| Formula | Space group | System | Theory | Remark | Density of electronic states g(E) within roughly 0.2 eV on either side of the Fermi level [states/eV per atom] |
|---|---|---|---|---|---|
| Pd6Zn2B | Fm-3m | (111) surface, 4.6 Å film | PBEsol | doubtful | 0.476 |
| (110) Ni4ZnAl3 surface | P4/mmm, tetragonal | 8.1 Å slab | AM05 | - | 0.547 |
| HfTiTa2Ge2 | I4mm | (100) surface, 5.7 Å film | mBEEF | - | 1.114 |
| (10-10) Rh2Ga2Ge surface | P-3m1, trigonal | 14.3 Å slab | LDA | - | 0.537 |